compound; system; theory; remark; result
CH3C(C)CH2 adsorbate on Ru(0001); -; r2SCAN+rVV10//rev-vdW-DF2; the same calculation in rev-vdW-DF2 missed its lab check; formation energy (against CH4(g) and H2(g)) 2.75 eV
SiCl adsorbate on Mo(110); -; optB88-vdW//rev-vdW-DF2; "the same calculation in rev-vdW-DF2 missed its lab check; some starts fell apart, so it may be short-lived"; formation energy (against SiH4(g), HCl(g) and H2(g)) -2.38 eV
CH2C(CH2)OH adsorbed on Ir(111); -; r2SCAN+rVV10//rev-vdW-DF2; the same calculation in rev-vdW-DF2 missed its lab check; formation energy (against CH4(g), H2O(g) and H2(g)) 2.12 eV
Si adatom on Rh(111) precovered with 7.9 CO per nm²; A = 1.01 nm²; r2SCAN+rVV10//rev-vdW-DF2; "the same calculation in rev-vdW-DF2 missed its lab check on clean surfaces; the slab's lower magnetic state isn't used"; "formation energy (against SiH4(g) and H2(g)) -0.95 eV; change in adsorption energy from the clean surface (positive if weaker) 0.59 eV"
oxygen interstitial in a-InGaZnO4; at a site where it rests at charge 0 as a peroxide ion, with O bonded to In at 2.12 Å, In at 2.16 Å, and O bonded to In at 2.11 Å, Fermi level at the conduction band minimum, against ½O2; DFT-HSE06; "a learned potential made the glass; not checked against measurements, and a related check on crystals missed; a single hole may be bound too weakly; one site in one model"; formation energy (charge -1) -0.01 eV